First-principles data

r²SCAN run on TlAg₃O₄ (thallium silver oxide) (Fm3̄m, No. 225) finished: E_form = -0.24 eV atom⁻¹
r²SCAN run on Gd₂TeS₂ (Immm, No. 71) finished: total magnetic moment per atom = 0.00 μB per atom
r²SCAN run on Ca₂NiIrO₆ (calcium nickel iridium oxide) (P2₁/c, No. 14) finished: conduction band edge spin splitting = 1.60 eV
r²SCAN+U+rVV10 run on Tl₃CrCl₅ (thallium chromium chloride) (P4/mbm, No. 127) finished: crystal density = 5.61 g/cm^3, energy above the convex hull of competing phases = 38 meV per atom
r²SCAN+U+rVV10 run on CsMoCl₃ (cesium molybdenum chloride) (Cmcm, No. 63) finished: atomic volume = 29.5 Å³/atom
HSEsol run on CsZnAs (cesium zinc arsenide) (P6₃/mmc, No. 194) finished: calculated smallest valence-to-conduction band separation at the same k-point = 1.08 eV, crystal density = 5.07 g/cm^3, energy above the convex hull of competing phases = -61 meV per atom
r²SCAN run on Sn₃Se₂Br₂ (C2/m, No. 12) finished: ion-clamped dielectric constant (r²SCAN) = 10.09
r²SCAN run on PrAlSi₂ (praseodymium aluminum silicide) (P3̄m1, No. 164) finished: E_form = -0.52 eV atom⁻¹
r²SCAN run on Mn₄La₅Si₄H₆ (I4/mmm, No. 139) finished: crystal density = 5.30 g/cm^3, energy above the convex hull of competing phases = 3 meV per atom, cohesive energy E_c = 4.14 eV atom⁻¹, DOS(E_F) = 0.21 per eV per atom
r²SCAN run on BaCu2O3 (Fddd) finished: total magnetic moment per atom = 0.00 μB per atom
GGA-PBE run on CaNiAl3Si (Cmcm) finished: E_form = -0.40 eV atom⁻¹
GGA-PBE run on Zr2Be4H3 (P-6m2) finished: E_form = -0.30 eV atom⁻¹